DFT results

According to r²SCAN+D3(BJ), Al3B5C [Amm2] has an average DOS within approximately ±0.2 eV of the Fermi level of 0.161 states/eV per atom.

At the EAM (force field) level, intermetallic FePt3Ni2 [P2/m] shows a lowest optical-branch frequency at the BZ center (negative for an imaginary mode) of 51.11 cm⁻¹.

According to rVV10, CdI2-type vanadium dichloride (remark: not the ground state) has a theoretical band gap of 1.23 eV.

At the PET-MAD-S 1.6 (machine-learned potential) level, Hg5STe4 [R3m] shows an average volume per atom of 33.6 Å3/atom.